[r2SCAN+rVV10] BiInF8 in P6222: conduction-band density of states effective mass = 0.84 m₀, lightest principal electron mass = 0.66 m₀, m*_e along the heaviest axis = 0.99 m₀, energy separation to the next conduction band at the CBM = 0.86 eV, valence-band DOS effective mass = 16.83 m₀, hole effective mass in the lightest direction = 9.26 m₀